Simulation summary

Crystal & Method & Remark & Log10 of the reaction probability per collision (100 °C, high-pressure limit) & Log10 of the reaction probability per collision (200 °C, high-pressure limit) & Log10 of the reaction probability per collision (300 °C, high-pressure limit) & Log10 of the reaction probability per collision (400 °C, high-pressure limit) \\
\hline
the gas-phase protolysis SiF2(NH2)2 + NH3 → SiF(NH2)3 + HF & transition-state theory with Eckart tunneling on ωB97M-V//ωB97X-D3(BJ) & this method missed its lab check on rates & -16.6 & -14.2 & -12.6 & -11.5 \\